PET-MAD (a learned potential) gives O migration along the Si⁰–Si²⁺–O path at the Si(001)/SiO2 interface (model B, entry 8, Si–Si distance 2.35 Å, Si–O–Si angle 137°) a final-state energy relative to the initial state of the hop of 5.73 eV and an E_mig of 5.86 eV.